Calculated properties

Hf2ZrTi3C2N4 in Amm2, #38 by revTPSS (remark: doubtful: it includes the strain energy of another functional's geometry) => HfZr2CN2–HfTi2CN2 mixing energy (I4mm endmembers as reference) 37.50 meV per atom